DFT-PBEsol run on HfSe₃Zn (space group R3̄), at 6 gigapascals finished: harmonic mean of the directional hole effective masses = 0.326 m_0
OFR2 run on F₆PbRbRh (space group F4̄3m), at 2 gigapascals finished: harmonic mean of the directional hole effective masses = 4.884 m_0
DFT-PBEsol run on K2Li2HfTe4 (space group C2/m) (remark: doubtful) finished: harmonic mean of the directional hole effective masses = 0.306 m_0
N12 run on BaBi₂O₆ (space group C2/c) finished: harmonic mean of the directional hole effective masses = 2.220 m_0